{"formula": "hydroxylated (-111) surface of monoclinic HfO₂ with 2.3 terminal and 2.3 bridging OH groups per nm²", "case": "C atom (bonded to H and 2 C; one of 2 alike) of intact adsorbed pyrrole, adsorption density 0.76 nm⁻²", "xc": "HSE06 ΔSCF on r²SCAN+rVV10 geometries", "remark": "not checked against measurements", "core-level C 1s binding-energy shift (relative to C bonded to H and 2 C in gaseous pyrrole) [eV]": -0.53}
{"formula": "pre-reaction complex of the gas-phase ligand exchange NbF₅ + Al(C₂H₅)₃ → Nb(C₂H₅)F₄ + Al(C₂H₅)₂F", "case": "total electron spin 0", "xc": "r²SCAN-D4//ωB97X-D3(BJ)", "remark": "not checked against measurements", "enthalpy change from the free reactants at 298 K [kJ mol⁻¹]": -43.1}
{"formula": "gas-phase ion-pair formation e⁻ + SiMe2(SMe) → SiMe(SMe)⁺ + CH3⁻ + e⁻", "xc": "B2GP-PLYP-D3(BJ)//ωB97X-D3(BJ)", "remark": "not checked against measurements", "thermodynamic threshold energy at 0 K [eV]": 10.03}
{"formula": "amorphous mixed oxide of indium, gallium and zinc in the atomic proportions 1:3:2", "case": "Ga atom (bonded to 4 O; 3.66 Å from the defect) at an O vacancy holding one H (charge -1; as H on metal; the missing O was bonded to 1 Ga and 3 Zn; nearest metals Ga at 1.6 Å, Zn at 1.6 Å, Ga at 2.0 Å, Ga at 3.2 Å and Ga at 3.3 Å)", "xc": "LAK on r²SCAN geometries", "remark": "such values missed their lab check; a learned potential made the glass; it may ionize in a larger cell; metals trap two of the electrons, and in HSE06 such forms are almost never as stable as charge +1", "⁷¹Ga QCC (C_Q) [MHz]": 14.0}
{"formula": "reaction 2 Ni(EtCp)2(g) + 4 SiHCl3(g) → Ni2Si(s) + 4 EtCpH(g) + 3 SiCl4(g)", "case": "EtCpH: 1-ethylcyclopentadiene", "xc": "optB88-vdW//rev-vdW-DF2", "remark": "this method missed its lab check, putting depositions too far uphill", "electronic energy change of the reaction, ΔE [eV]": -3.16, "Gibbs free energy of reaction at 200 °C and 1 bar partial pressure of each gas [eV]": -3.43, "Gibbs free energy of reaction at 300 °C and 1 bar partial pressure of each gas [eV]": -3.52, "Gibbs free energy of reaction at 400 °C and 1 bar partial pressure of each gas [eV]": -3.62}
{"formula": "polar orthorhombic (Pca21) HfO2 with Se on 6.25% of the anion sites", "case": "free of stress, Hf₃₂O₆₀Se₄ per cell, coherent 180° polarization switching through the tetragonal (t) phase", "xc": "PBEsol", "remark": "not checked against measurements; the tetragonal structure is no minimum here, so the path may pass by others", "ΔEsw (switching barrier) [meV per formula unit]": 121.0, "energy of the switched state referenced to the as-built state, dopants staying on the same sites [meV per formula unit]": 0.0, "½ΔP on switching, c-axis component [μC/cm²]": 67.4}
{"formula": "the gas-phase dissociative ionization e⁻ + IrH2Cl → IrHCl⁺ + H + 2 e⁻", "xc": "B2GP-PLYP-D3(BJ)//ωB97X-D3(BJ)", "remark": "not checked against measurements", "thermodynamic threshold energy at 0 K [eV]": 12.13}
{"formula": "C at an asymmetric GB (Σ75, 52.2°, (3 -4 0)/(2 -11 10)) in NiAl (CsCl prototype)", "case": "minimum-energy arrangement found, solute density 4.88 atoms nm⁻²", "xc": "r²SCAN", "remark": "not checked against measurements; the solute changed the boundary's structure; a lower structure may exist", "mean energy of segregation per solute atom from its most stable position in bulk NiAl (negative if exothermic) [eV]": -2.00}
{"formula": "amorphous In-Zn mixed oxide with a molar In-to-Zn ratio of 1:2", "case": "In atom (bonded to 4 O and 1 H; to 5 O without the defect; 1.92 Å from the defect) at an O vacancy holding one H (charge +1; as H on metal; the missing O was bonded to 1 In and 2 Zn; nearest metals Zn at 1.9 Å, In at 2.0 Å, Zn at 2.0 Å, In at 3.2 Å and Zn at 3.3 Å)", "xc": "LAK on r²SCAN geometries", "remark": "such values missed their lab check, which had only other elements; a learned potential made the glass", "¹¹⁵In quadrupole coupling C_Q (eQV_zz/h) [MHz]": 172}
{"formula": "TiSi₂", "sg": "Fddd, No. 70", "case": "chlorine diffusing interstitially, resting state: Cl_Si + kicked-out Si, ∥ [001] (fastest direction), cell setting a ≤ b ≤ c", "xc": "PBEsol + harmonic transition-state theory on rescaled r²SCAN geometries and vibrations", "remark": "not checked against measurements; most of the impurity would be trapped at vacancies, so a measured diffusivity would be lower", "log₁₀[D(100 °C)/(m² s⁻¹)]": -20.3, "log₁₀[D(400 °C)/(m² s⁻¹)]": -14.5, "log₁₀[D(800 °C)/(m² s⁻¹)]": -11.8, "activation energy for diffusion from the Arrhenius slope at 400 °C [eV]": 0.96, "log10 of the diffusion pre-exponential factor D0 (m²/s) at 400 °C": -7.3}
{"formula": "4H-SiC", "sg": "P63mc", "case": "B on C's site, 4H polytype, quasi-cubic (k) C site, neutral, 1 unpaired electron, 1e20 defects/cm³", "xc": "HSE06 (partly with r²SCAN force constants) + T-matrix and Boltzmann transport", "remark": "the same calculation in r2SCAN missed its lab check; leaves out scattering by the defect's spin or reorientation; rough, as its electronic state depends on the k-points; the force constants are rough", "mode-averaged phonon-defect scattering rate at ν = 2 THz [ns⁻¹]": 1.5, "mode-averaged phonon-defect scattering rate at ν = 3 THz [ns⁻¹]": 10, "mode-averaged phonon-defect scattering rate at ν = 4 THz [ns⁻¹]": 50, "mode-averaged phonon-defect scattering rate at ν = 6 THz [ns⁻¹]": 170, "mode-averaged phonon-defect scattering rate at ν = 8 THz [ns⁻¹]": 110, "mode-averaged phonon-defect scattering rate at ν = 12 THz [ns⁻¹]": 79}
{"formula": "gaseous Pd(OAc)", "case": "name: (acetato)palladium", "xc": "binary-encounter-Bethe (BEB) theory on Hartree-Fock orbitals with an ωB97M-V threshold", "remark": "not checked against measurements; its ionization threshold is unsure; Hartree-Fock's electronic state may differ from DFT's", "total electron ionization cross section at 70 eV [Å²]": 12.4, "total electron ionization cross section at 100 eV [Å²]": 12.6, "total electron ionization cross section at 200 eV [Å²]": 10.7, "total electron ionization cross section at 500 eV [Å²]": 6.67, "total electron ionization cross section at 1000 eV [Å²]": 4.14}